First-principles data

Q: What does PET-OMAD-S (machine-learned potential) give for stannite-type copper zinc tin selenide (+2% isotropic strain within the (110) plane)?
A: The E_strain is 6.133 meV/atom and the average of the two in-plane principal stresses (tension taken as positive) is 2.122 GPa.

Task: estimate the r2SCAN+rVV10 result for GeBi4Te7 [P-3m1] (-3% biaxial strain in the (0001) plane, other dimensions held).
Answer: E_strain 19.04 meV/atom and average of the two in-plane principal stresses (tension taken as positive) -3.249 GPa

Q: What does r²SCAN give for wurtzite zinc telluride [No. 186] (+2.4% biaxial strain in (10-10), no Poisson relaxation)?
A: The E_strain is 11.48 meV/atom and the average of the two in-plane principal stresses (tension taken as positive) is 2.541 GPa.

Q: What does PET-MAD-S 1.6 (machine-learned potential) give for wurtzite beryllia [No. 186] (+1% isotropic strain within the (10-10) plane)?
A: The E_strain is 2.240 meV/atom and the average of the two in-plane principal stresses (tension taken as positive) is 5.010 GPa.

Q: What does Stillinger-Weber (force field) give for monoclinic CdZn3Hg2S5Se [No. 8] (+2.4% isotropic strain within the (001) plane)?
A: The E_strain is 9.823 meV/atom and the average of the two in-plane principal stresses (tension taken as positive) is 2.827 GPa.

Task: estimate the PBEsol result for anatase (titania) (+2% isotropic strain within the (100) plane).
Answer: E_strain 7.340 meV/atom and average of the two in-plane principal stresses (tension taken as positive) 5.254 GPa

Q: What does HSE12+SOC give for Ag2CdPbS2Se2 [Fmm2] (+3.6% shear strain between [100] and [010])?
A: The E_strain is 0.829 meV/atom and the shearing stress is 0.273 GPa.

Q: What does PBEsol give for orthorhombic cadmium diphosphide (+2.4% isotropic strain within the (001) plane)?
A: The E_strain is 8.092 meV/atom and the average of the two in-plane principal stresses (tension taken as positive) is 2.325 GPa.

Q: What does r²SCAN give for Zn5SSe4 [R3m] (+2.4% biaxial strain in the (11-20) plane, other dimensions held)?
A: The E_strain is 12.06 meV/atom and the average of the two in-plane principal stresses (tension taken as positive) is 3.460 GPa.

Task: estimate the PET-OMat-S (machine-learned potential) result for tetragonal K3InBr4 [No. 139] (+2.4% isotropic strain within the (001) plane).
Answer: E_strain 4.153 meV/atom and average of the two in-plane principal stresses (tension taken as positive) 0.682 GPa

Task: estimate the r²SCAN result for tetragonal RbCl2F [No. 123] (+0.5% [100] uniaxial strain).
Answer: E_strain 0.053 meV/atom and applied uniaxial stress (σ > 0 for tension) 0.125 GPa

Q: What does PBEsol give for rhombohedral MgZn3S2Se2 [No. 160] (-0.5% [0001] uniaxial strain)?
A: The E_strain is 0.170 meV/atom and the applied uniaxial stress (σ > 0 for tension) is -0.504 GPa.